At the DFT-HSE06 level, CaBa2B2S6 (C2/m) shows an average S nearest-neighbor distance of 1.814 Å.
At the DFT-PBEsol level, intermetallic TiRh2Li (P4/mmm) shows a formation energy from the elements of -0.60 eV/atom.